formula, symmetry, theory, result
tetragonal Ba4Bi5Te3, P4/mmm, r2SCAN, root-mean-square Fermi velocity 6.04 10⁵ m/s; ratio of the middle to the lowest plasma frequency 4.3
orthorhombic HfZrPdN, Cmcm, r2SCAN, root-mean-square Fermi velocity 3.78 10⁵ m/s; ratio of the highest to the lowest plasma frequency 1.29
rhombohedral Lu2NBr2, R-3m, r2SCAN, root-mean-square Fermi velocity 5.90 10⁵ m/s; mean plasma frequency within the layers in r2SCAN 4.09 eV
monoclinic Y5Ru2, C2/c, r2SCAN, root-mean-square Fermi velocity 2.02 10⁵ m/s
PdTe2, P-3m1, r2SCAN, root-mean-square Fermi velocity 7.94 10⁵ m/s; mean plasma frequency within the layers in r2SCAN 5.89 eV
cubic Os2TiAl, Fm-3m, r2SCAN, root-mean-square Fermi velocity 4.48 10⁵ m/s
TlPbO3, R3c, r2SCAN, root-mean-square Fermi velocity 3.20 10⁵ m/s
Zr3Os, P4/mmm, r2SCAN, root-mean-square Fermi velocity 4.83 10⁵ m/s